Computed values

Crystal & Theory & Remark & Result \\
\hline
amorphous Si82N18 at 2.454 g/cm³ & r2SCAN+rVV10 & a learned potential made the glass & Young's modulus 133 GPa; mean coordination 3.80; mean bond length 2.193 Å; formation energy -0.0826 eV/atom; pressure -0.75 GPa \\
a-Si0.63C0.25N0.12 (2.254 g/cc) & r2SCAN+rVV10 & a learned potential made the glass & Young's modulus 137 GPa; mean bond length 2.035 Å; formation energy 0.0777 eV/atom; pressure -5.5 GPa \\